DFT results

| Compound | Symmetry | Functional | Remark | ΔE relative to P21 [meV atom⁻¹] |
|---|---|---|---|---|
| orthorhombic AsOF | Pnma, orthorhombic | vdW-DF3-opt2 | - | 20.17 |
| M-YTaO4 | C2/c | DFT (PBEsol) | - | -55.87 |
| hexagonal AsS₂ | P6₃/mmc, hexagonal | HSE06+D3(BJ) | doubtful: it includes the strain energy of another functional's geometry | 522.9 |